Simulation summary

Q: What does r²SCAN give for the (010) surface plane of Sc5BiTe4 (space group Immm) (5.8 Å thick film)?
A: The electronic DOS in a window of about ±0.2 eV centered on the Fermi energy is 0.755 states/eV per atom.

Task: estimate the r²SCAN result for the (110) surface plane of IrBi2 (space group C2/m) (7.8 Å thick film).
Answer: work function Φ 4.43 eV

Q: What does HSEsol give for a (001) film of Zr4NbC4 (thickness ≈ 9 Å, indices referred to the ordered cell, Ge substituted for the outermost C)?
A: The computed band gap is 0.00 eV.

Task: estimate the r²SCAN result for the (110) surface plane of ZnSiSb2 (space group I-42d) (8.5 Å thick film).
Answer: electron affinity (EA) 4.60 eV

Q: What does r²SCAN give for Re_Al in chalcopyrite copper aluminum ditelluride (site fraction 1/8)?
A: The a is 6.050 Å, the length of lattice vector c is 11.94 Å, the average distance from the dopant site to its 4 nearest neighbors is 2.589 Å and the volumetric strain based on volume per atom is -0.429 %.

Task: estimate the SOGGA result for La_Sr in SrCa2Ga2 (space group I4/mmm) (site fraction 1/5).
Answer: electronic DOS in a window of about ±0.4 eV centered on the Fermi energy 0.907 states/eV per atom

Q: What does DSH give for neutral Vac_O (site 2 of 2) in Ca2ZnO3 (space group Immm) (supercell size: 30 atoms)?
A: The computed largest Eg near the Fermi energy is 3.613 eV and the computed E_LUMO − E_HOMO is 3.613 eV.

Task: estimate the HSE06 result for neutral Hf_Ta (next to 4 Hf, 4 Si and 7 Ta) in HfTa3Si2 (space group Fmm2) (supercell size: 36 atoms).
Answer: electronic DOS in a window of about ±0.4 eV centered on the Fermi energy 0.433 states/eV per atom

Q: What does r2SCAN+D3(BJ) give for TiMo3S5Se3 (space group Cm)?
A: The electronic DOS in a window of about ±0.4 eV centered on the Fermi energy is 0.291 states/eV per atom.

Q: What does LDA give for neutral Vac_H (site 1 of 2) in LiH3O2 (space group C2/m) (supercell size: 48 atoms, reference: pure elements) (remark: doubtful: it includes the strain energy of another functional's geometry)?
A: The energy of formation is 3.55 eV.

Task: estimate the r²SCAN result for Zn_Cr (site 2 of 3) in chromium(III) selenide (space group P-31c) (site fraction 1/16) (remark: doubtful: the average over energy may be far from the value at the Fermi level itself, and can even change the other way).
Answer: spin polarization near EF 77.06 %

Q: What does r²SCAN give for Hf_V in B-vanadium(V) oxide (space group C2/c) (25% Hf doping)?
A: The a is 12.58 Å, the lattice parameter b is 4.732 Å, the length of lattice vector c is 5.462 Å, the average distance from the dopant site to its 3 nearest neighbors is 2.041 Å and the volumetric strain based on volume per atom is 11.34 %.

Q: What does AM05 give for the (110) surface plane of ScAg4 (space group I4/m) (13.8 Å thick film)?
A: The electronic DOS in a window of about ±0.2 eV centered on the Fermi energy is 0.555 states/eV per atom.

Q: What does optB88-vdW give for CaRhGa3 (space group I4mm)?
A: The electronic DOS in a window of about ±0.2 eV centered on the Fermi energy is 0.509 states/eV per atom.

Q: What does HISS give for the (010) surface plane of Y3Sc7 (space group C2/m) (4.7 Å thick film)?
A: The work function Φ is 2.54 eV.

Task: estimate the HSE06 result for In3GaS4 (space group Pm).
Answer: computed largest Eg near the Fermi energy 1.914 eV and computed E_LUMO − E_HOMO 1.914 eV

Q: What does MACE-MPA-0 (machine-learned potential) give for the (0001) surface of CrCo3 (space group P63/mmc) (7.8 Å film)?
A: The surface formation energy is 2.34 J/m2.

Task: estimate the LDA result for the (110) surface of Mg4AgIn5 (space group P4/mmm) (6.8 Å film).
Answer: work function Φ 3.83 eV

Task: estimate the N12 result for Cl_Se (next to 1 Hf and 2 Ti) in a sheet of HfTi2VSe8 (site fraction 1/16).
Answer: electronic DOS in a window of about ±0.4 eV centered on the Fermi energy 0.438 states/eV per atom, spin polarization near EF 54.88 %, total spin moment ms of the cell 3.184 Bohr magnetons and maximum local spin moment 1.309 Bohr magnetons

Task: estimate the vdW-DF result for a (001) film of In2HfO5 (thickness ≈ 11 Å, indices referred to the ordered cell, V substituted for the outermost In).
Answer: electron affinity (EA) 3.87 eV

Q: What does r²SCAN give for La2IrRhP2O2 (space group P-4m2)?
A: The a is 4.021 Å and the length of lattice vector c is 8.612 Å.

Q: What does PBEsol give for the (010) surface plane of Sc4N2Se3 (space group C2/m) (7.3 Å thick film)?
A: The surface formation energy is 1.12 J/m2.

Q: What does HSE06 give for neutral Vac_Ru in ScRu2Ge2 (space group I4/mmm) (supercell size: 25 atoms, reference: pure elements) (remark: doubtful: it includes the strain energy of another functional's geometry)?
A: The energy of formation is 1.56 eV.

Q: What does LDA give for the (100) surface plane of Mg2LaPt2 (space group I4/mmm) (8.1 Å thick film) (remark: doubtful)?
A: The electronic DOS in a window of about ±0.2 eV centered on the Fermi energy is 0.463 states/eV per atom.